DFT results

barium palladium phosphide BaPd$_{2}$P$_{4}$ in I4/mmm, (110)-oriented surface, a half layer of Ba termination above 2 P by DFT (r2SCAN) → mean in-plane tensile surface stress -0.8 N/m
alpha-MnMoO$_{4}$ (110), O termination above O and Mn$_{2}$O$_{4}$ by r²SCAN+U → mean in-plane tensile surface stress 1.4 N/m
rhodium telluride RhTe in P6$_{3}$/mmc, (10-10)-oriented surface, Te termination above 2 Rh by DFT (r2SCAN) → mean in-plane tensile surface stress 1.2 N/m
MnAuSb in F-43m, (100) surface, ending in half a plane of Au over MnSb by DFT (r2SCAN) → mean in-plane tensile surface stress -0.1 N/m
Sc2Se3 in Fddd, (001) surface, ending in ScSe2 over Sc2Se2 by DFT (r2SCAN) → mean in-plane tensile surface stress 0.1 N/m
B2 MgRh (110), MgRh termination above MgRh by DFT (r2SCAN) → mean in-plane tensile surface stress 1.4 N/m
La-Ag-Sn compound La$_{2}$AgSn$_{2}$ in C2/m, (010)-oriented surface, La$_{2}$AgSn$_{2}$ termination above La$_{2}$AgSn$_{2}$ by DFT (r2SCAN) → mean in-plane tensile surface stress 0.4 N/m
cerium osmium boride CeOs$_{2}$B$_{2}$ in Fddd, (001)-oriented surface, Os termination above CeB$_{2}$ by DFT (r2SCAN) → mean in-plane tensile surface stress 0.8 N/m
hafnium tin sulfide Hf$_{3}$Sn$_{2}$S$_{8}$ in C2/m, (31-1)-oriented surface, S termination above S and Hf by DFT (r2SCAN) → mean in-plane tensile surface stress 0.4 N/m
strontium aluminum hydride SrAl$_{2}$H$_{2}$ in P-3m1, (0001)-oriented surface, a half layer of Sr termination above H by DFT (r2SCAN) → mean in-plane tensile surface stress -0.5 N/m
B2 CoAl (111), a half layer of Co termination above Al by DFT (r2SCAN) → mean in-plane tensile surface stress 2.5 N/m
Mg$_{2}$CdTeSe$_{2}$ (110) in Cmc2$_{1}$, MgSe termination above CdTe by r²SCAN+rVV10 → mean in-plane tensile surface stress 0.4 N/m
Zr-W-Mo compound ZrWMo in Imma, (110)-oriented surface, a half layer of WMo termination above Zr by DFT (r2SCAN) → mean in-plane tensile surface stress 3.2 N/m
lanthanum gallium nitride La$_{2}$GaN$_{3}$ in C2/c, (10-1)-oriented surface, LaGa termination above LaN$_{2}$ by DFT (r2SCAN) → mean in-plane tensile surface stress 0.7 N/m
barium palladium antimonide BaPd$_{2}$Sb$_{2}$ in P4/nmm, (101)-oriented surface, a half layer of Ba termination above PdSb by DFT (r2SCAN) → mean in-plane tensile surface stress 0.8 N/m
EuRh2P2 in I4/mmm, (101) surface, ending in P over Rh by DFT (r2SCAN) → mean in-plane tensile surface stress -0.5 N/m
yttrium iridium boride YIr$_{3}$B$_{2}$ in P6/mmm, (10-11)-oriented surface, a half layer of Ir termination above B by DFT (r2SCAN) → mean in-plane tensile surface stress -0.1 N/m
Pd-In compound Pd$_{2}$In in Pnma, (001)-oriented surface, Pd termination above In by DFT (r2SCAN) → mean in-plane tensile surface stress 2.5 N/m
Li-Pt compound Li$_{2}$Pt in P6/mmm, (11-20)-oriented surface, Li$_{2}$Pt termination above Li$_{2}$Pt by DFT (r2SCAN) → mean in-plane tensile surface stress 0.2 N/m
Mn3Au11 in C2/m, (100) surface, ending in 2 Au over 2 Au and MnAu by DFT (r2SCAN) → mean in-plane tensile surface stress 1.1 N/m
YCuZn in C2/m, (001) surface, ending in YCu over Zn by DFT (r2SCAN) → mean in-plane tensile surface stress 0.2 N/m
HoNiAl2 in Cmcm, (100) surface, ending in HoNiAl2 over HoNiAl2 by DFT (r2SCAN) → mean in-plane tensile surface stress 2.1 N/m
SrCo2Ge2 in I4/mmm, (101) surface, ending in Ge over Co by DFT (r2SCAN) → mean in-plane tensile surface stress 0.0 N/m
nickel nitride Ni$_{8}$N in Fm-3m, (111)-oriented surface, a half layer of N termination above 4 Ni by DFT (r2SCAN) → mean in-plane tensile surface stress 3.2 N/m
Ba$_{2}$ZnO$_{2}$F$_{2}$ (110) in I4/mmm, a half layer of O termination above Ba$_{2}$ZnF$_{2}$ by DFT (r2SCAN) → mean in-plane tensile surface stress -0.2 N/m
tetragonal tungsten bronze Ba$_{3}$Ta$_{5}$O$_{15}$ (110), a half layer of O termination above a half layer of Ba, O, a half layer of O and Ta$_{2}$O$_{2}$ by DFT (r2SCAN) → mean in-plane tensile surface stress 2.0 N/m
silver vanadium oxide AgV$_{3}$O$_{8}$ in P2$_{1}$/m, (100)-oriented surface, O termination above O and VO by DFT (r2SCAN) → mean in-plane tensile surface stress 2.2 N/m
titanium cobalt phosphide TiCoP in Pnma, (100)-oriented surface, Ti termination above Co by DFT (r2SCAN) → mean in-plane tensile surface stress -1.1 N/m
scandium molybdenum oxide Sc$_{6}$MoO$_{12}$ in R-3, (11-20)-oriented surface, Sc termination above O, O, Sc and O by DFT (r2SCAN) → mean in-plane tensile surface stress 0.3 N/m
ScPd5S in P4/mmm, (101) surface, ending in half a plane of Pd over Pd and Pd by DFT (r2SCAN) → mean in-plane tensile surface stress 0.5 N/m
Ag2RuO2F4 in C2/m, (001) surface, ending in O over Ag by r²SCAN+rVV10 → mean in-plane tensile surface stress -0.3 N/m
titanium tantalum gallium carbide TiTaGaC in P6$_{3}$mc, (10-10)-oriented surface, Ga (out of TiTaGa) termination above TiTa (out of TiTaGa) and 2 C by DFT (r2SCAN) → mean in-plane tensile surface stress 1.7 N/m